First-principles data

When ordered Rb₂Al₂.₅In₀.₅ [Imm2] (under biaxial strain of +2% in the (001) plane, other dimensions fixed) is calculated with MACE-MPA-0 (machine-learned potential), the strain energy E_s is 3.280 meV atom⁻¹ and the mean biaxial stress (tension positive) is 0.752 GPa.
When CdNiOS [P4/nmm] is calculated with GGA-PBEsol, the E_f is -0.53 eV per atom.
When V5S8 [C2/m] (+0.5% biaxial strain in the (100) plane) is calculated with PBEsol+DMFT, the largest lasting magnetic moment of any d shell in the paramagnetic regime is 2.099 μB, the max. d-shell μ_inst is 2.485 μB and the quasiparticle mass enhancement is 2.392.
We ran SCAN+rVV10 on WFe3Si2 [P4/mmm] (at 6 GPa) and found that its volume is 10.7 Å^3/atom.
When Mo₄MnGaSe₈ [F4̄3m] (-2% isotropic strain within the (111) plane) is calculated with CHGNet 0.3.0 (machine-learned potential), the strain energy E_s is 4.893 meV atom⁻¹ and the mean biaxial stress (tension positive) is -1.736 GPa.
When Ga4Al4Te3SeS4 [P3m1] (-1.5% uniaxial strain along [11-20]) is calculated with HSE06+D3, the calculated lowest direct bandgap is 1.577 eV, the strain energy E_s is 1.729 meV atom⁻¹ and the σ (uniaxial, tension positive) is -1.359 GPa.
When TlHF₂ [R3̄m] is calculated with HSE, the m_e* is 0.59 m₀.
We ran MS1 on Ca₄CdSn₂ [R3̄m] and found that its density of states N(E) averaged over approximately E_F ± 0.2 eV is 0.163 states/eV per atom.
When Hf2AuAg [Pmma] is calculated with r²SCAN, the mass density is 14.33 g/cm^3, the ⟨d_NN⟩ is 2.846 Å, the unit-cell edge length a is 4.878 Å, the unit cell dimension b is 4.876 Å, the lattice parameter c is 6.447 Å and the average distance from the Hf site to its 14 nearest neighbors is 3.143 Å.
When GeSi4C4Sn [I-4] is calculated with HSE, the calculated band gap E_g is 1.74 eV.
We ran MACE-MPA-0+D3(BJ) (machine-learned potential) on CH8N4O4Se [P-1] and found that its E_f is -0.64 eV per atom.
When TiRu₂MoN₄ [P3̄m1] (under 3 GPa) is calculated with GGA-PBEsol, the density of states N(E) averaged over approximately E_F ± 0.2 eV is 0.769 states/eV per atom.